Computed values

Formula; Symmetry; System; observed; Functional; Remark; Result
freestanding (010)-oriented ZrO₂ thin film 6 cation layers thick, cut from the ferroelectric orthorhombic Pca2_1 phase; -; c-axis polarization, 2 HCl added to each side of the slab, in-plane cell area 27 Å²; -; HSE06 on r²SCAN+rVV10 geometries; not checked against measurements; "surface energy γ (mean of both faces, relative to the crystal and free HCl at 0 K) -0.2 J m⁻²; E_form from bulk monoclinic P21/c and free molecular HCl at 0 K 8.8 meV per cation; bulk energy difference ΔE, parent phase minus monoclinic (P21/c) phase 62.7 meV per cation; ΔE_ads per HCl vs. the bare slab (exothermic if negative) -1.622 eV"
unsupported (010) nanosheet comprising 6 cationic layers of m-Hf₀.₅Zr₀.₅O₂ (P21/c); -; alternating Hf/Zr layers, coverage of 2 HCl per 27 Å² surface cell on each side; -; r²SCAN+rVV10; not checked against measurements; "surface energy γ (mean of both faces, relative to the crystal and free HCl at 0 K) -0.1 J m⁻²; E_form from bulk monoclinic P21/c and free molecular HCl at 0 K -36.2 meV per cation; ΔE_ads per HCl vs. the bare slab (exothermic if negative) -1.508 eV"
IrSi; Pnma; (111) surface, outer planes as cut: Ir/Si/Ir/Si2 at depths of 0.0/0.8/1.1/1.2 Å, axes: 5.6 × 3.3 × 6.3 Å; -; RPBE//rev-vdW-DF2; not checked against measurements; surface energy γ 1.7 J m⁻²
isolated slab of 4 cation layers cleaved from bulk α-Ga₂O₃ (corundum, R3̄c) along the (112̄0) plane; -; pristine surface, indexed using lattice parameters 5.0, 5.0 and 13.4 Å; -; one-shot HSE06 on r²SCAN+rVV10 orbitals and geometries; "not checked against measurements; it may have no barrier to the lower form; only metastable"; "surface energy γ (mean of both faces) 1.5 J m⁻²; energy relative to the bulk β (C2/m) phase 516.3 meV per cation"
free-standing (100) film of 8 cation layers cut from body-centred tetragonal (P42/mnm) GaN; -; pristine surface, indexed using lattice parameters 5.5, 5.5 and 3.2 Å; -; PBEsol on r²SCAN+rVV10 geometries; not checked against measurements; "surface energy γ (mean of both faces) 1.2 J m⁻²; E_rel (ref. bulk WZ, P63mc) 278.8 meV per cation; energy of the crystal that it was cut from relative to the bulk wurtzite (P63mc) phase 114.1 meV per cation; magnitude of the vacuum-level offset between the two faces 0.00 eV"
orthorhombic Ni₂Si (dinickel silicide); Pnma, No. 62; (102) surface, outer planes as cut: Si/Si/Si/Si at depths of 0.0/0.1/0.2/0.3 Å, axes: 5.0 × 3.7 × 7.0 Å; -; RPBE//rev-vdW-DF2; not checked against measurements; surface energy γ (at mid-range chemical potentials) 1.9 J m⁻²
free-standing HfO₂ slab (parent phase: tetragonal P42/nmc, orientation: (101), cation layers: 10); -; pristine surface, indexed using lattice parameters 3.6, 3.6 and 5.2 Å; -; LDA on r²SCAN+rVV10 geometries; not checked against measurements; "surface energy γ (mean of both faces) 1.5 J m⁻²; E_rel (reference: bulk monoclinic P21/c) 320.5 meV per cation; bulk energy difference ΔE, parent phase minus monoclinic (P21/c) phase 114.6 meV per cation; magnitude of the vacuum-level offset between the two faces 0.00 eV"
free-standing (110) film of 16 cation layers cut from zinc blende (F-43m) AlN; -; pristine surface, indexed using lattice parameters 4.4, 4.4 and 4.4 Å; -; LDA on r²SCAN+rVV10 geometries; not checked against measurements; "surface energy γ (mean of both faces) 2.6 J m⁻²; E_rel (ref. bulk WZ, P63mc) 317.6 meV per cation; energy of the crystal that it was cut from relative to the bulk wurtzite (P63mc) phase 45.3 meV per cation; magnitude of the vacuum-level offset between the two faces 0.00 eV"
free-standing slab model of the anatase (I41/amd) TiO₂ (001) surface containing 6 cation layers; -; 2×2 cell, with 1 × (O replaced by 2 Cl) on each face per 57 Å² cell; -; r²SCAN on r²SCAN+rVV10 geometries; not checked against measurements; "surface energy γ (mean of both faces, relative to the crystal and free HCl and H2O at 0 K) 0.7 J m⁻²; total-energy change per oxygen atom of the bare film replaced by 2 Cl, with uptake of HCl and release of H₂O (exothermic if negative) -1.702 eV; magnitude of the vacuum-level offset between the two faces 0.00 eV"
isolated slab of 12 cation layers cleaved from bulk α-Al₂O₃ (corundum, R3̄c) along the (101̄0) plane; -; Miller indices referred to a 4.8 × 4.8 × 13.0 Å cell, under -2% biaxial strain, clean surfaces; -; r²SCAN on r²SCAN+rVV10 geometries; not checked against measurements; "surface energy γ (mean of both faces, relative to the equally strained crystal) 2.3 J m⁻²; energy relative to the bulk α (corundum, R-3c) phase without strain 387.3 meV per cation; energy of the equally strained crystal that it was cut from relative to the bulk α (corundum, R-3c) phase without strain 34.2 meV per cation; magnitude of the vacuum-level offset between the two faces 0.00 eV"
free-standing (01-11) film of 6 cation layers cut from hexagonal (P-3m1) La2O3; -; pristine surface, indexed using lattice parameters 3.9, 3.9 and 6.1 Å; -; one-shot HSE06 on r²SCAN+rVV10 orbitals and geometries; not checked against measurements; "surface energy γ (mean of both faces) 0.7 J m⁻²; energy relative to the bulk hexagonal (P-3m1) phase 191.7 meV per cation"
hexagonal Ti (titanium); P6₃/mmc, No. 194; (0001) surface, assuming the surface does not reconstruct; Ti (phase not stated): mean surface energy = 1.7 J/m² (high temperature, printed temperature unit doubtful); LDA on rescaled PBEsol geometries; not checked against measurements; surface energy γ 2.2 J m⁻²